Crystal	Symmetry	Case	Theory	Remark	Result
reaction Ni(CO)3(g) + e⁻ → Ni(CO)2⁺(g) + CO(g) + 2e⁻	-	-	CCSD(T)//ωB97X-D3(BJ)	not checked against measurements; a large triples correction	0 K thermochemical threshold energy 9.31 eV
wurtzite GaN	P63mc	F on N's site, charge +1, spin 1/2, about Cs symmetry, nucleus: F with 3 Ga at 2.05 to 2.07 Å, part of the defect, 2.67 Å from the atom with the most spin	HSE06 hybrid DFT	this charge is never the stable one; in a test radical the isotropic part was over 25% off the all-electron value	smallest-magnitude principal value of the ¹⁹F hyperfine tensor 1447 MHz; ¹⁹F hyperfine A-tensor eigenvalue with the second-largest absolute value 1449 MHz; largest-magnitude ¹⁹F HFC tensor principal component 1713 MHz; core-polarization contribution to the isotropic ¹⁹F hyperfine constant -23.7 MHz
Ni(CH3NC(CH2)NCH3) adsorbate on NiSi2(111) with Si termination	-	-	rev-vdW-DF2	some starts fell apart, so it may be short-lived	adsorbate Ni–N bond length 2.06 Å
monoclinic HfO2	P21/c	Ru on Hf's site, charge -3, spin 1/2, about C1 symmetry, nucleus: Hf with 7 O at 2.07 to 2.33 Å and 1 Ru at 2.67 Å, 2.67 Å from the atom with the most spin	PBEsol on HSE06 geometries	hardly checked against measurements for such a metal; this charge is never the stable one; the isotropic part lacks core polarization	A_iso(¹⁷⁷Hf) -4.72 MHz; ¹⁷⁷Hf anisotropic hyperfine parameter b (A∥ = a + 2b) -0.36 MHz
dissociation of adsorbed SiI3N(CH3)2 into adsorbed N(CH3)2 and SiI3 on the Si-terminated TaSi2(10-12) surface	-	-	r2SCAN+rVV10//rev-vdW-DF2	not checked against measurements	reaction energy with each species adsorbed separately -1.33 eV
gas-phase ion-pair formation e⁻ + InCl2(NMe3) → InCl2⁻ + NMe3⁺ + e⁻	-	-	ωB97M-V//ωB97X-D3(BJ)	not checked against measurements	0 K thermochemical threshold energy 5.57 eV
Si_ad on Si-terminated C49-TiSi2(010)	-	ideal bulk truncation, energetically most favorable termination	PBEsol + transition-state theory with r2SCAN vibrations	the same calculation in r2SCAN missed its lab check on pure metals' adatoms; this ideal face wouldn't be stable in equilibrium	log10 of the surface-defect hopping diffusivity in cm²/s at 300 °C, transverse to [100] -11.5
C2H4 on fluorinated α-Al2O3(0001) with 15.3 bridging F/nm²	-	molecular adsorption, coverage 0.73 nm⁻²	r2SCAN+rVV10	-	minimum nonbonded C(ads)···Al(surf) distance 3.78 Å; largest adsorption-induced change in C-H bond length 0.001 Å; largest C-C bond length change upon adsorption 0.000 Å
amorphous In-Ga-Zn-O (In:Ga:Zn = 4:2:3)	-	Zn atom (bonded to 4 O; 3.44 Å from the defect) at interstitial H (charge -1; as a hydroxyl; nearest metals Zn at 2.4 Å, Ga at 2.5 Å, Zn at 3.0 Å, In at 3.2 Å and Ga at 3.3 Å)	HSE06 on r2SCAN geometries	such values missed their lab check; a learned potential made the glass; it may ionize in a larger cell; metals trap two of the electrons, and in HSE06 such forms are almost never as stable as charge +1; includes a lasting rearrangement of the glass	⁶⁷Zn quadrupole coupling C_Q (eQV_zz/h) 27.5 MHz
electron-impact cracking of C2F5Br gas to CF2BrCF2⁺ + F + 2e⁻	-	parent molecule: bromopentafluoroethane	CCSD(T)//ωB97X-D3(BJ)	-	0 K thermochemical threshold energy 14.10 eV
perovskite PbTiO3	-	(001) film at -1% biaxial strain, space group Cm	DFT (PBEsol)	not checked against measurements; functionals give different space groups	strain energy E_strain relative to the zero-stress cell 28.0 meV per formula unit; mean in-plane stress (positive for tension) 0.9 GPa
bond-cleaving attack of HF, accompanied by HCl, on the Si–N bond of the Si3N4 cluster model Si(NH2)3-N(SiH3)2 in water	-	3 more waters included explicitly, 1 mol dm⁻³ etchant with its components already associated, proceeds associatively	ωB97M-V/SMD//B3LYP-D4	this method missed its lab check; the change with temperature is unreliable; probably overstates the barrier, as another protonated group would leave first; ωB97M-V's Si-N barriers are far below those from measured etch rates	free energy of activation ΔG_act (80 °C, max. rise from reactants or any prior minimum) 83.1 kJ mol⁻¹; log10 of the reaction rate per bond in 1/s from the Eyring equation at 80 °C with the preassociated etchant complex at 1 M 0.6
amorphous form of InGaZnO4	-	Zn atom (neighbours O at 1.98, 1.99 and 2.00 Å; H at 1.60 Å; nearest metal Zn at 2.75 Å; 1.6 Å from the defect) at an O vacancy holding one H (charge -1; as H on metal; the missing O was bonded to 1 Ga and 3 Zn; nearest metals Zn at 1.8 Å, Zn at 1.9 Å, Zn at 2.0 Å, Ga at 3.0 Å and In at 3.3 Å)	LAK ΔSCF on r2SCAN geometries	not checked against measurements; a learned potential made the glass; it may ionize in a larger cell; metals trap two of the electrons, and in HSE06 such forms are almost never as stable as charge +1; without the cell's charged background, about 0.2 eV higher per unit of positive charge	Zn 2p BE shift vs. mean Zn BE of the defect-free film 0.15 eV
w-GaN:Lu with Lu at 33.3% of cation sites	-	(0001)-oriented film at -1% biaxial strain, single Ga32Lu16N48 special quasirandom structure	r2SCAN+rVV10	-	Ga effective coordination number 4.0; average bond length lav of Ga 1.962 Å; Lu effective coordination number 4.0; average bond length lav of Lu 2.159 Å; N effective coordination number 3.7; average bond length lav of N 2.005 Å
anatase-type TiO2 containing 1 oxygen vacancy and 2 Ti-site Gd for every 8 formula units	-	lowest-energy configuration found, relaxed to zero stress, space group P1, parent anatase axes with a ≤ b, single domain at 0 K and constant strain	r2SCAN+rVV10 with PBEsol's Born charges and ε∞	this method missed its lab check; the anatase cell is probably only metastable; the anatase cell is partly reconstructed	lowest principal static dielectric constant 20.9; intermediate principal value of the static permittivity tensor 25.5; static relative permittivity εr (maximum principal value) 29.5
bare RuAl (110) substrate	-	surface Al atom (bonded to 6 Ru and 4 Al, and to C of the adsorbate; level with the adsorbate-free surface's top heavy atom) beside intact adsorbed CH3, adsorbed at a surface density of 1.00 × 10¹⁴ per cm²	RPBE ΔSCF on r2SCAN+rVV10 geometries	its lab check passed, but had no case like this	XPS chemical shift of Al 2p3/2 from the substrate component 0.49 eV
4H-SiC	P63mc	Sn on Si's site, 4H polytype, hexagonal (h) Si site, neutral, 1e20 defects/cm³	PBEsol (partly with r2SCAN force constants) + T-matrix and Boltzmann transport	the same calculation in r2SCAN missed its lab check; from a small supercell, whose images affect the defect strongly	average defect scattering rate of 2 THz phonons from the force-constant difference alone 0.019 ns⁻¹; average defect scattering rate of 3 THz phonons from the force-constant difference alone 0.12 ns⁻¹; average defect scattering rate of 4 THz phonons from the force-constant difference alone 0.53 ns⁻¹; average defect scattering rate of 6 THz phonons from the force-constant difference alone 6.9 ns⁻¹; average defect scattering rate of 8 THz phonons from the force-constant difference alone 52 ns⁻¹; average defect scattering rate of 12 THz phonons from the force-constant difference alone 17 ns⁻¹
La5Pb3As (lanthanum lead arsenide)	P63/mcm	structure optimized with r2SCAN	LAK + Boltzmann transport with a constant mean free path	the same calculation in r2SCAN missed its lab check; its Fermi surface is small, so slight doping could change this greatly; the mean Hall coefficient's sign depends on the scattering that is assumed	ordinary Hall coefficient R0 at 295 K in a weak field parallel to a (negative for electron-like carriers) 96.0 ×10⁻¹⁰ m³/C; 295 K low-field ordinary Hall coefficient (B along c, electrons negative, holes positive) -283 ×10⁻¹⁰ m³/C; directionally averaged low-field Hall coefficient R0 at T = 295 K -30.3 ×10⁻¹⁰ m³/C
C14 YOs2	-	structure optimized with r2SCAN	r2SCAN with spin–orbit coupling	-	mean Fermi velocity vF 2.86 ×10⁵ m/s
gaseous Ni(C2H4)	-	name: (ethylene)nickel	CCSD(T)//ωB97X-D3(BJ)	not checked against measurements; a large triples correction	vertical ionization energy 7.07 eV; adiabatic IE 6.97 eV
Cl-loss channel forming AlCl(PH3)⁻ in DEA to gaseous AlCl2(PH3)	-	-	r2SCAN-D4//ωB97X-D3(BJ)	not checked against measurements	0 K thermochemical threshold energy 3.27 eV
one Cl atom replacing one O atom in amorphous In-Ga oxide (In:Ga atomic ratio 2:1)	-	O site with In nearest neighbors at 2.16, 2.17, 2.25 and 2.30 Å before doping, EC − EF = 0, energies referred to ½Cl2 and ½O2	HISS	a learned potential made the glass; not checked against measurements; one site in one model; may include the glass's own relaxation	formation energy in charge state +1 2.35 eV; formation energy in charge state -1 4.35 eV
La+Ta co-substituted ZrO2 with the tetragonal P42/nmc structure (cation-site fractions: 6.25% La, 6.25% Ta)	-	in-plane cell vectors of the polar phase's (001) plane scaled by +2% biaxial strain, own orientation of lowest energy, one special quasi-random Zr28La2Ta2O64 cell	HSE06 on r2SCAN+rVV10 geometries	not checked against measurements; the tetragonal cell is distorted, and is tetragonal only on average	computed energy gap (counting any defect levels) 5.53 eV
amorphous Si3N4 with 4.3×10¹⁴ cm⁻² NH2 and 4.3×10¹⁴ cm⁻² NH	-	reaction [C2H3O2]* + Hf(NMe2)4 → NMe2* + [C2H3O2]Hf(NMe2)3 (Hf(NMe2)4 = tetrakis(dimethylamido)hafnium) at a full inhibitor layer of acetic acid (bound by AcOH + NH2* → C2H3O2* + NH3; 4.3 per nm²), less one molecule per cell,, cell footprint 1.16 nm², gas pressure set to 10 Pa	transition-state theory on rev-vdW-DF2//r2SCAN+rVV10	not checked against measurements; from a constrained structure, not a true saddle; its edge-sharing tetrahedra may be unusually reactive; one patch of a glass that a learned potential made; the separated products may be too high; the slab has a lower form; with estimated vibrations	log₁₀ of the net reaction rate per surface site (s⁻¹) at 150 °C, side reactions ignored -11.7; log₁₀ of the net reaction rate per surface site (s⁻¹) at 250 °C, side reactions ignored -10.4; log₁₀ of the net reaction rate per surface site (s⁻¹) at 350 °C, side reactions ignored -9.5